Computed values

Q: What does r2SCAN give for Ga2 Y1 Zr2 (space group P4/mbm)?
A: The net magnetic moment μ is 0.24 μB per atom.

Q: What does r2SCAN give for BaCaLa2Co (space group P4/mmm)?
A: The net magnetic moment μ is 0.00 μB per atom.

Q: What does r²SCAN+U give for Np1 O12 Y6 (space group R-3)?
A: The net magnetic moment μ is 0.05 μB per atom.

Task: estimate the r2SCAN result for Hg1 K2 Np1 O6 (space group C2/m).
Answer: net magnetic moment μ 0.08 μB per atom

Q: What does r2SCAN give for Pd1 Rh5 Ti6 (space group Immm)?
A: The net magnetic moment μ is 0.00 μB per atom.

Task: estimate the r²SCAN+rVV10 result for Br8 Hg2 K1 Sn1 (space group P-1).
Answer: net magnetic moment μ 0.00 μB per atom

Task: estimate the r2SCAN result for Mn2 Te4 Ti1 (space group C2/m).
Answer: net magnetic moment μ 1.43 μB per atom

Task: estimate the r2SCAN result for Ni6Ga2H (space group Fm-3m).
Answer: net magnetic moment μ 0.11 μB per atom

Task: estimate the r²SCAN+U result for Fr2 O14 Pu3 Te2 (space group P-1).
Answer: net magnetic moment μ 0.29 μB per atom

Task: estimate the r2SCAN result for Bi1 O6 Te1 Ti1 (space group P-31c).
Answer: net magnetic moment μ 0.00 μB per atom

Task: estimate the r2SCAN result for VFeAu (space group I4mm).
Answer: net magnetic moment μ 0.24 μB per atom

Q: What does r2SCAN give for Co1 Fe2 Sn1 (space group F-43m)?
A: The net magnetic moment μ is 1.59 μB per atom.

Task: estimate the r²SCAN+U result for LiNpSb2O8 (space group Cmmm).
Answer: net magnetic moment μ 0.00 μB per atom

Q: What does r2SCAN give for Au1 Ba1 Ge1 (space group P63/mmc)?
A: The net magnetic moment μ is 0.05 μB per atom.

Task: estimate the r²SCAN+rVV10 result for Ce1 La3 Rb4 Se8 (space group R-3m).
Answer: net magnetic moment μ 0.06 μB per atom

Task: estimate the r2SCAN result for Sr4ScRh2O9 (space group P321).
Answer: net magnetic moment μ 0.00 μB per atom

Q: What does r²SCAN+rVV10 give for UNI (space group P4/nmm)?
A: The net magnetic moment μ is 0.67 μB per atom.

Task: estimate the r²SCAN+rVV10 result for Sb5 Sn1 Y8 (space group I-4).
Answer: net magnetic moment μ 0.34 μB per atom

Q: What does r²SCAN+rVV10 give for Na2 Se4 Sn1 U1 (space group P2/m)?
A: The net magnetic moment μ is 0.00 μB per atom.

Q: What does r2SCAN give for CoCr2Te4 (space group C2/m)?
A: The net magnetic moment μ is 1.06 μB per atom.

Q: What does r²SCAN+rVV10 give for Ag1 K3 S6 U2 (space group C2/m)?
A: The net magnetic moment μ is 0.33 μB per atom.

Task: estimate the r²SCAN+U result for Ba1 Cu1 O7 P2 (space group P-1).
Answer: net magnetic moment μ 0.00 μB per atom

Q: What does r²SCAN+U+rVV10 give for Ag1 Br9 Mn2 Rb3 (space group P-3m1)?
A: The net magnetic moment μ is 0.60 μB per atom.

Task: estimate the r²SCAN+rVV10 result for vacancy-ordered double perovskite Cs2TcCl6 (space group Fm-3m).
Answer: net magnetic moment μ 0.00 μB per atom

Q: What does r²SCAN+rVV10 give for Ir1 Te5 Y6 (space group C2/m)?
A: The net magnetic moment μ is 0.08 μB per atom.

Task: estimate the r2SCAN result for CoNi12Ge3 (space group P4/mmm).
Answer: net magnetic moment μ 0.34 μB per atom

Q: What does r2SCAN give for Hf1 N4 Na2 Np1 (space group P2/m)?
A: The net magnetic moment μ is 0.00 μB per atom.

Task: estimate the r2SCAN result for C1 P2 V4 (space group P-62m).
Answer: net magnetic moment μ 0.03 μB per atom

Q: What does r²SCAN+rVV10 give for Ba1 Cl6 Pu1 Rb1 (space group P-31c)?
A: The net magnetic moment μ is 0.56 μB per atom.

Task: estimate the r2SCAN result for TaVRu2 (space group P4/mmm).
Answer: net magnetic moment μ 0.00 μB per atom

Task: estimate the r2SCAN result for MnNiGe (space group P-62m).
Answer: net magnetic moment μ 1.18 μB per atom

Q: What does r²SCAN+U+rVV10 give for CsTl2Mn3Cl9 (space group R-3m)?
A: The net magnetic moment μ is 0.00 μB per atom.